Computed values

cubic ordered In$_{2.5}$Al$_{0.5}$I$_{4}$ (F-43m, no. 216) by r2SCAN+rVV10 → mean atomic volume 46 Å³/atom
tetragonal CdZnSiTe$_{4}$ (I-4, no. 82) by DFT-r2SCAN → mean atomic volume 32 Å³/atom
cubic HoTm$_{6}$S$_{8}$ (Fm-3m, no. 225) by DFT-r2SCAN → absolute ratio of negative- to positive-Grüneisen mode contributions to thermal expansion at 300 K, calculated with r²SCAN 0.00 %, α$_{V}$/3 at 300 K (r2SCAN, full QHA) 10.7 ppm/°C, r2SCAN thermal pressure coefficient in the high-temperature limit 3.02 MPa/K
hexagonal hafnium mononitride (P6$_{3}$/mmc, no. 194), (20-21)-oriented surface by DFT-PBEsol → specific surface energy 2.2 J/m^2